Simulation summary

Within r2SCAN, Ti3NbC2 (Imm2) is found to have a density of states N(E) averaged over approximately E_F ± 0.4 eV of 0.576 states/eV per atom.